At the r2SCAN+rVV10 level, RhNi3 (space group Pm-3m) (remark: doubtful) shows a volume of 11.4 Å³ per atom.
At the r²SCAN level, MnAuAg (space group I4mm) shows a volume of 16.7 Å³ per atom.
At the PET-OMat-S (machine-learned potential) level, CoPTe (space group Pmn21) shows a volume of 17.2 Å³ per atom.
According to r²SCAN, HfTi3N (space group Amm2) has a volume of 15.6 Å³ per atom.
According to SOGGA, La5TlSe2S2 (space group Cm) has a volume of 27.1 Å³ per atom.
At the r²SCAN level, TiTa2Ge6 (space group C222) shows a volume of 15.9 Å³ per atom.
According to MACE-MPA-0 (machine-learned potential), Sc5C (space group R-3m) has a volume of 21.2 Å³ per atom.
At the MS-PBEl level, Ba2Mg2BiAsH2 (space group P21/m) shows a volume of 25.5 Å³ per atom.
According to PET-OMAD-S (machine-learned potential), Ti5Se2S2 (space group C2/m) has a volume of 16.7 Å³ per atom.
According to r²SCAN, Ti2AlC (space group R3m) has a volume of 13.9 Å³ per atom.
At the DFT-LDA level, MgGa2Se3Te (space group C2) shows a volume of 26.1 Å³ per atom.
According to EAM (force field), FeNi5 (space group Pmmm) has a volume of 10.6 Å³ per atom.
At the r²SCAN level, HfTe4 (space group P4/mcc) shows a volume of 32.4 Å³ per atom.
According to r2SCAN+D3(BJ)-ATM, ZrTi2Se6 (space group C2/m) has a volume of 24.0 Å³ per atom.
According to HSE, La2GaAl2Si3 (space group Pm) has a volume of 20.7 Å³ per atom.
At the r2SCAN+rVV10 level, V7Cr (space group I4/mmm) shows a volume of 12.9 Å³ per atom.